Computed values

[SOGGA] ZrCoZnIn [F-43m]: DOS near E_F (about ±0.4 eV) = 0.520 states/eV per atom
[r²SCAN+SOC] BaPdSb₂ (barium palladium antimonide) [P2₁/m], neutral vacancy on the Pd sublattice (VPd), 32-site supercell, all Δμ = 0 relative to the elemental phases (remark: doubtful: it includes the strain energy of another functional's geometry): E_form = 1.33 eV
[LDA] Sc-Pt-Cu-Al compound Sc₄PtCu₂Al [R3̄m], (112̄0) facet, 11.5 Å thick: DOS near E_F (about ±0.2 eV) = 0.842 states/eV per atom
[PBEsol] Cs₂BaCd₂Te₄ (cesium barium cadmium telluride) [C2/m], (010) facet, 9.4 Å thick: γ_surf = 0.37 J m⁻²
[r²SCAN+rVV10] Si₄Ge₃Sn [Cmm2]: calculated largest gap near E_F = 0.276 eV, calculated E_gap (HOMO-LUMO) = 0.276 eV
[r²SCAN+rVV10] ZnWO4 [P21/c], (001) surface, 10.3 Å film: γ_surf = 0.97 J m⁻²
[PBEsol] AgCu₂GaS₄ (silver copper gallium sulfide) [I4̄2m], Si incorporated on the Ga sublattice (SiGa), 1 out of 4: ΔE_sub = -0.40 eV
[SevenNet-l3i5 (machine-learned potential)] LaRhPF [P4/nmm]: E_form = -1.91 eV/atom
[TM] Rb₂CrH₅ (rubidium chromium hydride) [P4/mmm] (remark: not the ground state): calculated largest gap near E_F = 1.495 eV, calculated E_gap (HOMO-LUMO) = 1.495 eV
[HSE06] Mg₂ZnNiO₄ (magnesium zinc nickel oxide) [Cmmm] (remark: not the ground state): D_calc = 5.254 g cm⁻³, mean NN distance = 2.099 Å, a-axis length = 5.962 Å, b = 8.413 Å, lattice constant c = 2.983 Å, mean Mg–neighbor distance (6 nearest neighbors) = 2.107 Å
[HISS] ZrI₂Cl [Amm2], F incorporated on the Cl sublattice (FCl), doped with 25% fluorine: calculated E_gap (HOMO-LUMO) = 1.070 eV
[mBEEF] Sn₃GeTe₄ [Amm2]: calculated band gap = 0.00 eV
[r²SCAN] CuSn₂SeS₃ [R3̄m], neutral Sn-on-S antisite defect (SnS), 28-site supercell, all Δμ = 0 relative to the elemental phases: E_form = 1.47 eV
[EAM (force field)] Ag-Cu compound Ag₅Cu₄ [I4/mmm], (110) facet, 8.0 Å thick: γ_surf = 1.18 J m⁻²
[PBEsol] Pb₄Cd₂S₃Se₃ [C2/m] (remark: doubtful: the gap is so narrow that the bands may be inverted): conduction-band effective mass = 0.17 mₑ
[r²SCAN] HfZr₅Si₃ (hafnium zirconium silicide) [Amm2]: DOS near E_F (about ±0.4 eV) = 0.649 states/eV per atom, Hill shear modulus = 80.35 GPa, VRH-averaged elastic modulus E = 200.7 GPa, ΔE_mix vs. P6̄2m Hf₂Si and P6̄2m Zr₂Si = -13.50 meV atom⁻¹, Poisson's ratio (Voigt–Reuss–Hill average) = 0.249, polycrystalline longitudinal sound velocity = 5.968 km s⁻¹
[r²SCAN] Pd2Au16In9 [Cm], middle pair: shortest Pd–Pd distance = 3.550 Å
[r²SCAN] InGa₆P₃As₄ [R3m], neutral vacancy on the Ga sublattice (VGa) (site 3 of 6), 42-site supercell, all Δμ = 0 relative to the elemental phases (remark: doubtful): E_form = 3.76 eV
[rVV10] WMoS3Se [Pmc21], sheet, 1 layer: E_form = -0.74 eV/atom
[PBEsol] LaCrS3 [Pnma], Sb substituting for S (next to 2 Cr), 1 in 24 (remark: doubtful: the moment doesn't fit the electron count, so bands are partly filled on this k-mesh): total spin magnetic moment of the cell = 23.89 Bohr magnetons, largest local magnetic moment (spin contribution) = 2.775 Bohr magnetons
[r²SCAN] Ir5Co3 [Cmmm]: a-axis length = 7.424 Å, b = 7.573 Å, lattice constant c = 3.744 Å
[HSE06] Pb₃SSe₂ [P1̄], neutral Pb self-interstitial (Pbᵢ), 24-site supercell, all Δμ = 0 relative to the elemental phases (remark: doubtful: it includes the strain energy of another functional's geometry): E_form = 2.75 eV
[PET-OMAD-S (machine-learned potential)] Zr-Bi compound ZrBi [P2₁3], (001) facet, 5.8 Å thick: γ_surf = 0.49 J m⁻²
[optB86b-vdW] PbCdSnTe₃ (lead cadmium tin telluride) [P1]: calculated E_gap (HOMO-LUMO) = 0.000 eV
[rev-vdW-DF2] Sc₆AgTe₂ (scandium silver telluride) [P6̄2m]: DOS near E_F (about ±0.2 eV) = 1.162 states/eV per atom
[PBEsol] titanium monosulfide (TiS) [I4₁md], (100) facet, 11.2 Å thick: γ_surf = 2.13 J m⁻²
[PBEsol] B3P2Sb [P3m1], neutral B vacancy (site 5 of 6), 48-atom cell, from the pure elements (remark: doubtful): E_form = 3.08 eV
[PBEsol] Ba-Ca-Mg-In compound BaCa₂Mg₂In₂ [R3̄m]: DOS near E_F (about ±0.4 eV) = 0.680 states/eV per atom
[HSEsol] Ba₂ZnSeO₆ [Fm3̄m]: volume per atom = 12.2 Å³/atom
[PET-OMat-S (machine-learned potential)] Pd2CuSn4 [R-3m], (10-11) surface, 7.4 Å film: γ_surf = 0.59 J m⁻²
[PBEsol] Hf₃MnN (hafnium manganese nitride) [Cmcm], neutral vacancy on the Hf sublattice (VHf) (site 1 of 2), 30-site supercell, all Δμ = 0 relative to the elemental phases: E_form = 4.15 eV
[r²SCAN] RbMgMnCl6 [C2], (100) surface, 13.0 Å film: valence band maximum below the vacuum level = 7.20 eV